DFT results

barium strontium germanide Ba3Sr4Ge13 (space group No. 11) / r²SCAN / formation energy from the elements: -0.59 eV/atom
MgIn7V7O28(SO4) (space group No. 1) / r2SCANh / formation energy from the elements: -2.25 eV/atom